Relaxed structures from a DFT study of the reaction O-Si(OH)(OEt)2* + H2O → O-Si(OH)2(OEt)* + EtOH (co-reactant's ligand exchange; following O-H* + Si(OEt)4 → O-Si(OEt)3* + EtOH and then O-Si(OEt)3* + H2O → O-Si(OH)(OEt)2* + EtOH; the grafted Si is bonded to one O of the surface) on α-cristobalite SiO2(101) with 4.9 single silanols per nm²

They can include metastable forms, forms that only their symmetry keeps from distorting, and reference structures, such as a clean host or a free molecule. Many lattices were held, and may come from another functional. Learned potentials proposed many of the starting structures, and made any amorphous part.

A slab (4 C, 26 H, 67 O and 33 Si atoms), relaxed in r2SCAN+rVV10 with the first 40 atoms held:
130
Lattice="12.8567 0 0 -2.0524 12.6918 0 0 0 25" pbc="T T F"
H 7.08 2.814 6
H 3.353 5.987 6
H -0.375 9.16 6
H 8.755 12.333 6
H 1.73 0.184 6.474
H 10.859 3.357 6.474
H 7.132 6.53 6.474
H 3.405 9.703 6.474
O 5.86 1.102 7.332
O 2.133 4.275 7.332
O 11.262 7.448 7.332
O 7.535 10.621 7.332
Si 6.589 2.542 7.355
Si 2.862 5.715 7.355
Si -0.866 8.888 7.355
Si 8.264 12.061 7.355
Si 2.254 0.294 7.843
O 9.266 0.518 7.774
Si 11.383 3.467 7.843
O 5.539 3.691 7.774
Si 7.656 6.64 7.843
O 1.812 6.864 7.774
Si 3.929 9.813 7.843
O 10.942 10.037 7.774
O 0 2.816 7.898
O 9.129 5.989 7.898
O 5.402 9.162 7.898
O 1.675 12.335 7.898
Si 5.232 0.017 8.345
O 2.383 1.84 8.29
Si 1.505 3.19 8.345
O 11.512 5.013 8.29
Si 10.634 6.363 8.345
O 7.785 8.186 8.29
Si 6.907 9.536 8.345
O 4.058 11.358 8.29
O 7.806 2.577 8.414
O 4.078 5.75 8.414
O 0.351 8.923 8.414
O 9.48 12.096 8.414
Si 9.111 1.722 8.848
Si 1.647 8.065 8.849
Si 10.772 11.238 8.846
O 10.41 2.681 8.862
Si 5.378 4.892 8.858
O 6.681 5.848 8.865
O 2.955 9.015 8.871
O -0.771 12.182 8.87
O 5.267 0.616 9.85
O 1.548 3.837 9.819
O 10.692 7.017 9.815
O 6.918 10.141 9.844
O 8.964 1.154 10.349
O 1.41 7.49 10.342
O 10.482 10.668 10.328
O 5.191 4.331 10.365
O 0.198 2.073 11.211
O 9.217 5.329 11.17
Si 10.017 6.734 11.244
Si 4.651 0.342 11.318
Si 0.918 3.524 11.264
O 5.501 8.506 11.343
Si 6.304 9.917 11.319
O 1.814 11.611 11.274
O -0.153 4.68 11.625
O 8.997 7.929 11.594
O 3.623 1.536 11.679
O 5.326 11.144 11.681
Si 11.056 10.805 11.83
Si 9.472 1.392 11.869
Si 5.684 4.511 11.901
Si 1.913 7.629 11.869
O -0.333 10.131 11.853
O 3.392 7.014 12.021
O 10.938 0.764 12.12
O 7.172 3.918 12.106
O 9.593 2.962 12.238
Si 8.716 4.311 12.333
O 5.773 6.072 12.325
O 2.018 9.18 12.336
Si 1.157 10.549 12.296
O -1.627 12.349 12.275
Si 12.5 1.07 12.367
O 2.09 3.57 12.373
O 11.173 6.708 12.376
Si 4.902 7.431 12.398
O 7.49 9.906 12.42
O 5.799 0.336 12.456
Si -0.383 5.823 12.749
O 8.406 0.663 12.819
Si 3.389 2.695 12.792
O 0.899 6.809 12.829
Si 8.796 9.025 12.77
O 10.076 10.018 12.846
Si 5.147 12.283 12.832
O 4.673 3.681 12.853
O -0.103 1.769 13.819
O 8.927 5.042 13.782
O 1.113 11.205 13.769
O 4.879 8.066 13.903
H 0.818 1.764 14.128
H 9.826 4.988 14.14
O 2.98 2.062 14.226
O -0.743 5.123 14.176
H 8.656 7.315 14.195
O 8.541 8.276 14.189
H -0.413 4.226 14.315
H 5.72 8.354 14.278
O 5.162 11.693 14.322
H -0.328 8.738 14.451
H 3.498 1.34 14.638
H 4.448 11.105 14.64
H 3.18 9.34 14.998
H 6.358 1.553 15.266
H 10.975 8.565 15.271
O 3.138 10.259 15.29
H -1.115 10.944 15.326
Si 1.749 11.126 15.252
C -0.826 8.806 15.422
O 2.185 12.662 15.576
C -0.693 10.194 16.005
H 5.058 2.477 16.053
H -0.386 8.061 16.09
C 5.802 1.689 16.196
O 0.684 10.504 16.286
C 5.153 0.393 16.613
H 3.855 12.306 16.761
H 6.502 2.017 16.968
H -1.22 10.269 16.959
H 4.582 0.509 17.54

A slab (4 C, 26 H, 67 O and 33 Si atoms), relaxed in r2SCAN+rVV10 with the first 40 atoms held:
130
Lattice="12.8567 0 0 -2.0524 12.6918 0 0 0 25" pbc="T T F"
H 7.08 2.814 6
H 3.353 5.987 6
H -0.375 9.16 6
H 8.755 12.333 6
H 1.73 0.184 6.474
H 10.859 3.357 6.474
H 7.132 6.53 6.474
H 3.405 9.703 6.474
O 5.86 1.102 7.332
O 2.133 4.275 7.332
O 11.262 7.448 7.332
O 7.535 10.621 7.332
Si 6.589 2.542 7.355
Si 2.862 5.715 7.355
Si -0.866 8.888 7.355
Si 8.264 12.061 7.355
Si 2.254 0.294 7.843
O 9.266 0.518 7.774
Si 11.383 3.467 7.843
O 5.539 3.691 7.774
Si 7.656 6.64 7.843
O 1.812 6.864 7.774
Si 3.929 9.813 7.843
O 10.942 10.037 7.774
O 0 2.816 7.898
O 9.129 5.989 7.898
O 5.402 9.162 7.898
O 1.675 12.335 7.898
Si 5.232 0.017 8.345
O 2.383 1.84 8.29
Si 1.505 3.19 8.345
O 11.512 5.013 8.29
Si 10.634 6.363 8.345
O 7.785 8.186 8.29
Si 6.907 9.536 8.345
O 4.058 11.358 8.29
O 7.806 2.577 8.414
O 4.078 5.75 8.414
O 0.351 8.923 8.414
O 9.48 12.096 8.414
Si 10.773 11.238 8.846
Si 9.11 1.721 8.851
O 10.409 2.679 8.864
Si 5.378 4.891 8.853
O 6.68 5.848 8.865
Si 1.651 8.065 8.854
O 2.953 9.022 8.867
O -0.773 12.184 8.87
O 5.252 0.638 9.838
O 1.536 3.832 9.823
O 10.686 7.014 9.817
O 6.905 10.178 9.83
O 5.193 4.297 10.344
O 10.494 10.656 10.325
O 8.955 1.15 10.354
O 1.466 7.485 10.353
O 0.164 2.104 11.241
O 9.24 5.311 11.186
Si 4.619 0.379 11.301
Si 0.902 3.547 11.274
Si 10.017 6.731 11.25
O 5.501 8.495 11.258
Si 6.282 9.915 11.294
O 1.78 11.651 11.261
O -0.147 4.725 11.63
O 8.982 7.917 11.595
O 3.602 1.577 11.672
O 5.271 11.103 11.71
Si 11.054 10.805 11.832
Si 9.457 1.366 11.88
Si 5.697 4.498 11.871
Si 1.948 7.667 11.889
O -0.334 10.139 11.894
O 10.925 0.743 12.131
O 7.179 3.894 12.09
O 3.425 7.065 12.126
O 5.812 6.065 12.238
O 9.58 2.931 12.265
Si 8.718 4.292 12.341
O 2.042 9.228 12.306
Si 1.161 10.581 12.305
O -1.634 12.354 12.259
O 5.787 0.379 12.419
Si 12.484 1.069 12.378
O 2.072 3.595 12.386
O 11.173 6.74 12.383
Si 4.975 7.438 12.375
O 7.472 9.916 12.389
Si 8.772 9.032 12.75
O 8.394 0.609 12.824
Si 3.382 2.731 12.796
O 4.673 3.71 12.841
Si -0.371 5.87 12.754
O 0.906 6.863 12.835
O 10.057 10.016 12.836
Si 5.095 12.277 12.817
O -0.119 1.732 13.845
O 8.918 5.024 13.789
O 1.15 11.247 13.768
O 5.166 8.076 13.857
H 0.802 1.737 14.152
O 3.002 2.108 14.238
H 9.812 4.963 14.158
O -0.73 5.186 14.188
H 8.686 7.363 14.234
H 6.077 8.201 14.16
O 8.451 8.298 14.168
O 4.976 11.745 14.338
H -0.331 4.331 14.384
H 4.44 10.969 14.589
H 3.6 1.473 14.688
H -0.486 9.059 14.853
H 2.88 8.28 14.97
H -1.117 11.47 15.106
H 5.442 0.137 15.263
Si 1.754 11.346 15.27
O 4.491 0.13 15.456
H 10.747 9.219 15.53
O 2.958 10.272 15.489
C -1.05 9.403 15.727
C 2.774 8.89 15.87
C -0.824 10.877 15.98
H 1.761 8.763 16.267
O 0.546 11.155 16.315
H 4.814 8.691 16.503
H -0.75 8.81 16.594
H -1.416 11.22 16.832
C 3.811 8.52 16.899
H 3.721 7.461 17.154
H 3.685 9.111 17.808

A slab (4 C, 26 H, 67 O and 33 Si atoms), relaxed in r2SCAN+rVV10 with the first 40 atoms held:
130
Lattice="12.8567 0 0 -2.0524 12.6918 0 0 0 25" pbc="T T F"
H 7.08 2.814 6
H 3.353 5.987 6
H -0.375 9.16 6
H 8.755 12.333 6
H 1.73 0.184 6.474
H 10.859 3.357 6.474
H 7.132 6.53 6.474
H 3.405 9.703 6.474
O 5.86 1.102 7.332
O 2.133 4.275 7.332
O 11.262 7.448 7.332
O 7.535 10.621 7.332
Si 6.589 2.542 7.355
Si 2.862 5.715 7.355
Si -0.866 8.888 7.355
Si 8.264 12.061 7.355
Si 2.254 0.294 7.843
O 9.266 0.518 7.774
Si 11.383 3.467 7.843
O 5.539 3.691 7.774
Si 7.656 6.64 7.843
O 1.812 6.864 7.774
Si 3.929 9.813 7.843
O 10.942 10.037 7.774
O 0 2.816 7.898
O 9.129 5.989 7.898
O 5.402 9.162 7.898
O 1.675 12.335 7.898
Si 5.232 0.017 8.345
O 2.383 1.84 8.29
Si 1.505 3.19 8.345
O 11.512 5.013 8.29
Si 10.634 6.363 8.345
O 7.785 8.186 8.29
Si 6.907 9.536 8.345
O 4.058 11.358 8.29
O 7.806 2.577 8.414
O 4.078 5.75 8.414
O 0.351 8.923 8.414
O 9.48 12.096 8.414
Si 10.773 11.237 8.846
Si 9.11 1.721 8.851
O 10.41 2.679 8.864
Si 5.379 4.891 8.853
O 6.68 5.849 8.865
Si 1.651 8.066 8.855
O 2.954 9.022 8.867
O -0.773 12.184 8.87
O 5.244 0.626 9.843
O 1.542 3.831 9.824
O 10.683 7.014 9.817
O 6.907 10.182 9.828
O 5.195 4.301 10.346
O 10.494 10.653 10.323
O 8.954 1.149 10.353
O 1.467 7.492 10.356
O 0.166 2.104 11.237
O 9.234 5.315 11.187
Si 4.619 0.387 11.312
Si 0.902 3.548 11.272
Si 10.013 6.734 11.25
O 5.493 8.504 11.254
Si 6.279 9.92 11.29
O 1.774 11.665 11.318
O -0.151 4.725 11.618
O 8.977 7.919 11.596
O 3.611 1.598 11.668
O 5.269 11.112 11.697
Si 11.05 10.802 11.83
Si 9.459 1.369 11.879
Si 5.697 4.511 11.873
Si 1.944 7.674 11.894
O -0.338 10.14 11.9
O 10.926 0.748 12.131
O 7.175 3.901 12.1
O 3.423 7.075 12.13
O 5.814 6.079 12.236
O 9.577 2.935 12.26
Si 8.716 4.296 12.344
O 2.034 9.232 12.32
Si 1.146 10.582 12.346
O -1.637 12.354 12.251
O 5.8 0.401 12.418
Si 12.486 1.069 12.373
O 2.063 3.596 12.394
O 11.17 6.738 12.381
Si 4.972 7.449 12.376
O 7.466 9.923 12.387
Si -0.373 5.867 12.747
O 8.402 0.609 12.827
Si 3.383 2.746 12.795
O 4.665 3.734 12.844
O 0.904 6.857 12.832
Si 8.764 9.035 12.751
O 10.05 10.016 12.832
Si 5.101 12.283 12.805
O -0.112 1.735 13.839
O 8.925 5.021 13.793
O 1.104 11.218 13.824
O 5.167 8.093 13.855
H 0.812 1.739 14.137
O 3.023 2.107 14.238
H 9.822 4.966 14.154
O -0.73 5.168 14.176
H 6.077 8.204 14.163
O 8.425 8.304 14.165
H 8.691 7.379 14.252
O 4.97 11.739 14.325
H -0.345 4.301 14.35
H 4.478 10.931 14.558
H 3.647 1.475 14.657
H 2.807 8.287 14.811
H -1.505 11.333 14.802
H 5.508 0.114 15.129
Si 1.791 11.357 15.292
O 4.566 0.133 15.373
O 2.943 10.228 15.49
C 2.634 8.834 15.74
C -1.683 11.423 15.875
H 1.576 8.744 16.011
H 10.286 12.045 16.018
H 1.767 0.356 16.166
H 10.971 10.428 16.276
O 0.673 11.217 16.438
H 4.572 8.43 16.563
C -0.494 12.046 16.566
C 3.522 8.318 16.841
H 3.324 7.256 17.01
H -0.673 12.155 17.639
H 3.342 8.86 17.772

A slab (4 C, 26 H, 67 O and 33 Si atoms), relaxed in r2SCAN+rVV10 with the first 40 atoms held:
130
Lattice="12.8567 0 0 -2.0524 12.6918 0 0 0 25" pbc="T T F"
H 7.08 2.814 6
H 3.353 5.987 6
H -0.375 9.16 6
H 8.755 12.333 6
H 1.73 0.184 6.474
H 10.859 3.357 6.474
H 7.132 6.53 6.474
H 3.405 9.703 6.474
O 5.86 1.102 7.332
O 2.133 4.275 7.332
O 11.262 7.448 7.332
O 7.535 10.621 7.332
Si 6.589 2.542 7.355
Si 2.862 5.715 7.355
Si -0.866 8.888 7.355
Si 8.264 12.061 7.355
Si 2.254 0.294 7.843
O 9.266 0.518 7.774
Si 11.383 3.467 7.843
O 5.539 3.691 7.774
Si 7.656 6.64 7.843
O 1.812 6.864 7.774
Si 3.929 9.813 7.843
O 10.942 10.037 7.774
O 0 2.816 7.898
O 9.129 5.989 7.898
O 5.402 9.162 7.898
O 1.675 12.335 7.898
Si 5.232 0.017 8.345
O 2.383 1.84 8.29
Si 1.505 3.19 8.345
O 11.512 5.013 8.29
Si 10.634 6.363 8.345
O 7.785 8.186 8.29
Si 6.907 9.536 8.345
O 4.058 11.358 8.29
O 7.806 2.577 8.414
O 4.078 5.75 8.414
O 0.351 8.923 8.414
O 9.48 12.096 8.414
Si 9.112 1.723 8.848
Si 1.647 8.065 8.849
Si 10.772 11.238 8.846
O 10.41 2.681 8.862
Si 5.378 4.892 8.858
O 6.68 5.849 8.866
O 2.955 9.016 8.871
O -0.771 12.182 8.87
O 5.268 0.616 9.849
O 1.549 3.835 9.82
O 10.692 7.019 9.814
O 6.916 10.142 9.843
O 8.965 1.154 10.348
O 1.413 7.487 10.34
O 10.483 10.665 10.327
O 5.192 4.329 10.364
O 0.198 2.074 11.215
O 9.217 5.331 11.17
Si 10.017 6.736 11.244
Si 4.653 0.344 11.318
Si 0.92 3.524 11.268
O 5.501 8.509 11.346
Si 6.303 9.92 11.32
O 1.813 11.614 11.275
O -0.149 4.682 11.63
O 8.996 7.93 11.594
O 3.624 1.539 11.677
O 5.326 11.147 11.684
Si 11.058 10.803 11.829
Si 9.473 1.394 11.868
Si 5.687 4.511 11.899
Si 1.916 7.63 11.868
O -0.332 10.129 11.854
O 3.394 7.013 12.025
O 10.938 0.763 12.122
O 7.174 3.917 12.106
O 9.597 2.964 12.235
Si 8.717 4.311 12.332
O 5.777 6.072 12.321
O 2.024 9.181 12.329
Si 1.158 10.547 12.295
O -1.626 12.347 12.273
Si 12.5 1.067 12.368
O 2.09 3.568 12.378
O 11.173 6.711 12.375
Si 4.905 7.43 12.399
O 7.492 9.912 12.417
O 5.799 0.339 12.457
Si -0.382 5.828 12.75
O 8.406 0.668 12.818
Si 3.392 2.694 12.793
O 0.899 6.815 12.829
Si 8.796 9.028 12.769
O 10.078 10.016 12.847
Si 5.147 12.288 12.834
O 4.675 3.684 12.853
O -0.1 1.761 13.822
O 8.928 5.041 13.781
O 1.117 11.196 13.771
O 4.887 8.059 13.906
H 0.822 1.756 14.129
H 9.827 4.989 14.139
O 2.993 2.058 14.229
O -0.745 5.134 14.179
H 8.656 7.319 14.196
O 8.532 8.279 14.187
H -0.401 4.245 14.331
H 5.731 8.342 14.278
O 5.165 11.701 14.325
H -0.366 8.696 14.495
H 3.513 1.336 14.637
H 4.457 11.103 14.639
H 3.201 9.322 14.989
Si 1.762 11.103 15.249
H 10.937 8.585 15.328
O 3.155 10.242 15.278
H -1.083 10.941 15.327
H 6.341 1.589 15.386
C -0.857 8.799 15.468
O 2.196 12.639 15.581
C -0.679 10.193 16.021
H -0.434 8.056 16.15
H 4.998 2.442 16.181
C 5.76 1.669 16.308
O 0.71 10.466 16.285
C 5.134 0.342 16.654
H 3.852 12.266 16.779
H -1.198 10.306 16.976
H 6.433 1.981 17.111
H 4.546 0.402 17.576

A slab (4 C, 28 H, 68 O and 33 Si atoms), relaxed in r2SCAN+rVV10 with the first 40 atoms held:
133
Lattice="12.8567 0 0 -2.0524 12.6918 0 0 0 25" pbc="T T F"
H 7.08 2.814 6
H 3.353 5.987 6
H -0.375 9.16 6
H 8.755 12.333 6
H 1.73 0.184 6.474
H 10.859 3.357 6.474
H 7.132 6.53 6.474
H 3.405 9.703 6.474
O 5.86 1.102 7.332
O 2.133 4.275 7.332
O 11.262 7.448 7.332
O 7.535 10.621 7.332
Si 6.589 2.542 7.355
Si 2.862 5.715 7.355
Si -0.866 8.888 7.355
Si 8.264 12.061 7.355
Si 2.254 0.294 7.843
O 9.266 0.518 7.774
Si 11.383 3.467 7.843
O 5.539 3.691 7.774
Si 7.656 6.64 7.843
O 1.812 6.864 7.774
Si 3.929 9.813 7.843
O 10.942 10.037 7.774
O 0 2.816 7.898
O 9.129 5.989 7.898
O 5.402 9.162 7.898
O 1.675 12.335 7.898
Si 5.232 0.017 8.345
O 2.383 1.84 8.29
Si 1.505 3.19 8.345
O 11.512 5.013 8.29
Si 10.634 6.363 8.345
O 7.785 8.186 8.29
Si 6.907 9.536 8.345
O 4.058 11.358 8.29
O 7.806 2.577 8.414
O 4.078 5.75 8.414
O 0.351 8.923 8.414
O 9.48 12.096 8.414
Si 5.38 4.895 8.847
Si 1.65 8.065 8.845
Si 10.78 11.24 8.85
Si 9.102 1.718 8.852
O 10.41 2.67 8.868
O 6.683 5.849 8.867
O 2.953 9.019 8.868
O -0.774 12.196 8.868
O 5.264 0.669 9.817
O 1.536 3.787 9.849
O 10.671 6.985 9.837
O 6.925 10.182 9.826
O 8.884 1.138 10.344
O 5.184 4.323 10.341
O 1.445 7.461 10.33
O 10.579 10.667 10.345
O 1.832 11.657 11.238
Si 4.643 0.395 11.277
O 0.121 2.132 11.335
Si 0.922 3.539 11.317
O 9.316 5.262 11.274
Si 10.047 6.705 11.297
O 5.533 8.49 11.253
Si 6.318 9.909 11.294
O 3.608 1.582 11.644
O -0.094 4.745 11.669
O 9.013 7.883 11.672
O 5.292 11.083 11.707
Si 2.015 7.657 11.829
Si 9.427 1.287 11.861
Si 5.739 4.505 11.851
Si -1.72 10.811 11.858
O 10.9 0.63 11.982
O 7.199 3.838 12.003
O 3.477 6.996 11.987
O -0.24 10.179 11.972
O 2.158 9.216 12.212
O 9.586 2.842 12.288
O 5.873 6.06 12.27
Si 5 7.415 12.344
Si 1.29 10.577 12.321
O -1.603 12.367 12.301
O 5.828 0.445 12.37
Si 12.416 1.018 12.368
O 2.09 3.553 12.441
Si 8.725 4.214 12.365
O 11.223 6.711 12.417
O 7.511 9.898 12.381
Si 3.443 2.731 12.774
O 4.707 3.731 12.821
Si -0.281 5.908 12.778
O 0.993 6.9 12.836
Si 8.827 9.05 12.79
O 10.124 10.012 12.824
Si 5.057 12.248 12.814
O 8.418 0.513 12.855
O 5.197 8.006 13.847
O 1.512 11.2 13.774
O 12.581 1.534 13.912
O 8.769 4.849 13.856
H 4.893 8.902 14.042
H 12.204 2.39 14.144
O 3.266 2.07 14.249
O -0.511 5.229 14.246
H 9.592 5.227 14.182
H -0.988 8.957 14.248
O 8.672 8.434 14.279
O 4.749 11.583 14.256
H 7.826 8.018 14.479
H 3.921 1.359 14.552
H 3.917 11.885 14.674
H 2.213 1.107 14.918
H 0.197 5.334 14.886
H 1.003 0.038 15.133
H 0.478 8.834 15.219
C -0.537 9.265 15.197
O -0.482 10.685 15.239
Si 0.998 11.535 15.304
O 4.341 0.056 15.408
O 1.909 0.271 15.398
H 5.657 2.378 15.726
H 6.755 1.023 16.056
H 11.403 7.642 16.285
C -1.368 8.732 16.347
H 10.482 9.151 16.301
C 5.896 1.581 16.437
O 1.643 10.742 16.605
C 4.715 0.662 16.659
H 1.066 10.065 16.966
H 3.859 1.224 17.061
H -0.931 8.99 17.317
H 6.185 2.049 17.381
H 2.906 12.564 17.373

A slab (4 C, 28 H, 68 O and 33 Si atoms), relaxed in r2SCAN+rVV10 with the first 40 atoms held:
133
Lattice="12.8567 0 0 -2.0524 12.6918 0 0 0 25" pbc="T T F"
H 7.08 2.814 6
H 3.353 5.987 6
H -0.375 9.16 6
H 8.755 12.333 6
H 1.73 0.184 6.474
H 10.859 3.357 6.474
H 7.132 6.53 6.474
H 3.405 9.703 6.474
O 5.86 1.102 7.332
O 2.133 4.275 7.332
O 11.262 7.448 7.332
O 7.535 10.621 7.332
Si 6.589 2.542 7.355
Si 2.862 5.715 7.355
Si -0.866 8.888 7.355
Si 8.264 12.061 7.355
Si 2.254 0.294 7.843
O 9.266 0.518 7.774
Si 11.383 3.467 7.843
O 5.539 3.691 7.774
Si 7.656 6.64 7.843
O 1.812 6.864 7.774
Si 3.929 9.813 7.843
O 10.942 10.037 7.774
O 0 2.816 7.898
O 9.129 5.989 7.898
O 5.402 9.162 7.898
O 1.675 12.335 7.898
Si 5.232 0.017 8.345
O 2.383 1.84 8.29
Si 1.505 3.19 8.345
O 11.512 5.013 8.29
Si 10.634 6.363 8.345
O 7.785 8.186 8.29
Si 6.907 9.536 8.345
O 4.058 11.358 8.29
O 7.806 2.577 8.414
O 4.078 5.75 8.414
O 0.351 8.923 8.414
O 9.48 12.096 8.414
Si 9.101 1.719 8.847
Si 5.38 4.894 8.848
Si 10.776 11.239 8.846
O 10.411 2.668 8.868
O 6.683 5.848 8.866
Si 1.651 8.068 8.851
O 2.955 9.02 8.867
O -0.774 12.191 8.87
O 5.249 0.643 9.833
O 10.674 6.976 9.842
O 6.954 10.177 9.822
O 1.559 3.78 9.852
O 8.859 1.142 10.333
O 5.188 4.325 10.343
O 10.539 10.654 10.329
O 1.455 7.504 10.353
O 5.542 8.469 11.221
Si 4.663 0.376 11.312
O 0.153 2.097 11.306
Si 0.953 3.506 11.321
O 9.322 5.229 11.259
Si 10.05 6.674 11.298
Si 6.332 9.882 11.277
O 1.846 11.64 11.305
O 3.636 1.561 11.702
O -0.074 4.706 11.671
O 9.007 7.838 11.683
O 5.301 11.058 11.661
Si 9.43 1.274 11.838
Si 11.105 10.776 11.836
O 10.904 0.615 11.903
Si 5.74 4.508 11.853
Si 2.006 7.676 11.865
O -0.271 10.14 11.91
O 7.197 3.832 12.007
O 3.475 7.033 12.019
Si 12.411 0.991 12.322
O 9.582 2.82 12.296
O 5.872 6.063 12.273
Si 5.011 7.426 12.345
O 2.111 9.223 12.323
O -1.624 12.328 12.295
O 5.866 0.408 12.388
Si 8.726 4.197 12.362
O 11.222 6.659 12.423
O 7.507 9.864 12.38
Si 1.223 10.577 12.355
O 2.098 3.499 12.464
O 8.449 0.479 12.838
Si 3.475 2.715 12.834
O 4.71 3.751 12.83
Si -0.273 5.867 12.779
O 0.988 6.872 12.839
Si 8.817 9.01 12.797
O 10.117 9.967 12.815
Si 5.1 12.197 12.793
O 8.777 4.841 13.849
O 5.243 8.042 13.832
O 1.238 11.24 13.819
O 12.524 1.513 13.869
H 4.953 8.945 14.024
H 12.196 2.389 14.097
O -0.5 5.187 14.247
H 9.587 5.259 14.158
O 4.849 11.463 14.209
O 3.461 2.116 14.335
O 8.654 8.396 14.284
H -1.062 8.651 14.306
H 7.791 8.02 14.491
H 2.75 1.486 14.625
H 0.917 0.457 14.819
H 7.579 1.98 14.84
H 4.298 12.004 14.821
H 0.245 5.207 14.853
H 6.197 3.074 15.035
H 4.836 1.092 15.1
O 1.799 0.282 15.187
Si 0.395 11.468 15.206
H 0.419 8.738 15.281
C -0.65 8.992 15.262
O -0.82 10.417 15.322
C 6.927 2.462 15.572
O 5.421 0.538 15.66
H 7.538 3.133 16.18
H 11.538 7.26 16.334
C 6.236 1.439 16.444
C 11.479 8.35 16.416
H 10.426 8.636 16.395
O 1.431 11.358 16.435
H 2.207 11.945 16.364
H 6.955 0.802 16.963
H 5.603 1.92 17.198
H -0.94 8.657 17.369

A slab (4 C, 28 H, 68 O and 33 Si atoms), relaxed in r2SCAN+rVV10 with the first 40 atoms held:
133
Lattice="12.8567 0 0 -2.0524 12.6918 0 0 0 25" pbc="T T F"
H 7.08 2.814 6
H 3.353 5.987 6
H -0.375 9.16 6
H 8.755 12.333 6
H 1.73 0.184 6.474
H 10.859 3.357 6.474
H 7.132 6.53 6.474
H 3.405 9.703 6.474
O 5.86 1.102 7.332
O 2.133 4.275 7.332
O 11.262 7.448 7.332
O 7.535 10.621 7.332
Si 6.589 2.542 7.355
Si 2.862 5.715 7.355
Si -0.866 8.888 7.355
Si 8.264 12.061 7.355
Si 2.254 0.294 7.843
O 9.266 0.518 7.774
Si 11.383 3.467 7.843
O 5.539 3.691 7.774
Si 7.656 6.64 7.843
O 1.812 6.864 7.774
Si 3.929 9.813 7.843
O 10.942 10.037 7.774
O 0 2.816 7.898
O 9.129 5.989 7.898
O 5.402 9.162 7.898
O 1.675 12.335 7.898
Si 5.232 0.017 8.345
O 2.383 1.84 8.29
Si 1.505 3.19 8.345
O 11.512 5.013 8.29
Si 10.634 6.363 8.345
O 7.785 8.186 8.29
Si 6.907 9.536 8.345
O 4.058 11.358 8.29
O 7.806 2.577 8.414
O 4.078 5.75 8.414
O 0.351 8.923 8.414
O 9.48 12.096 8.414
Si 9.112 1.723 8.849
Si 1.643 8.064 8.847
Si 10.773 11.239 8.842
O 10.411 2.68 8.863
Si 5.377 4.893 8.864
O 6.682 5.848 8.864
O 2.954 9.013 8.872
O -0.77 12.182 8.87
O 5.282 0.618 9.849
O 1.558 3.84 9.817
O 10.702 7.02 9.812
O 6.919 10.111 9.858
O 1.366 7.482 10.327
O 10.48 10.667 10.322
O 8.97 1.158 10.354
O 5.199 4.35 10.379
O 0.231 2.055 11.195
O 9.25 5.311 11.164
Si 10.047 6.715 11.244
Si 4.686 0.324 11.322
Si 0.941 3.509 11.264
O 1.888 11.575 11.272
O 5.555 8.481 11.438
Si 6.346 9.887 11.352
O -0.142 4.647 11.641
O 9.02 7.903 11.608
O 3.636 1.492 11.696
O 5.373 11.121 11.712
Si 1.928 7.592 11.836
O -0.288 10.125 11.776
Si 11.105 10.801 11.802
Si 9.501 1.389 11.868
Si 5.689 4.512 11.921
O 3.407 6.967 11.88
O 10.969 0.76 12.101
O 7.187 3.928 12.102
O 9.606 2.955 12.253
Si 8.731 4.308 12.334
O 2.042 9.137 12.321
Si 1.194 10.512 12.27
O -1.587 12.34 12.259
Si 12.533 1.057 12.353
O 2.116 3.545 12.37
O 5.753 6.054 12.405
O 11.208 6.698 12.369
Si 4.858 7.409 12.446
O 7.564 9.912 12.427
O 5.844 0.332 12.453
O 8.456 0.644 12.832
Si 3.407 2.663 12.799
Si -0.357 5.803 12.753
O 0.94 6.768 12.821
Si 8.871 9.025 12.759
O 10.155 10.002 12.837
Si 5.187 12.281 12.834
O 4.699 3.636 12.855
O 1.102 11.159 13.746
O -0.075 1.751 13.806
O 8.946 5.055 13.775
O 4.637 8.014 13.922
H 0.845 1.744 14.122
H 9.844 4.999 14.135
O 2.993 2.034 14.234
O -0.733 5.124 14.186
H 8.669 7.324 14.197
O 8.69 8.293 14.209
H -0.39 4.237 14.349
O 5.186 11.688 14.335
H -0.16 8.613 14.442
H 5.359 8.459 14.463
H 3.507 1.305 14.64
H 4.416 11.142 14.628
H 3.281 9.323 14.82
H 7.246 9.034 15.131
H 6.259 10.234 15.055
O 3.186 10.223 15.173
Si 1.784 11.063 15.209
H 11.165 8.341 15.277
H 6.394 1.505 15.401
C -0.65 8.642 15.42
O 6.348 9.318 15.372
H -1.073 10.758 15.35
O 2.212 12.6 15.548
C -0.594 10.029 16.015
H 5.045 2.399 16.138
H -0.16 7.917 16.074
C 5.786 1.612 16.302
O 0.763 10.426 16.275
C 5.119 0.303 16.646
H 3.814 12.213 16.815
H -1.108 10.064 16.979
H 6.437 1.923 17.122
H 4.499 0.391 17.545
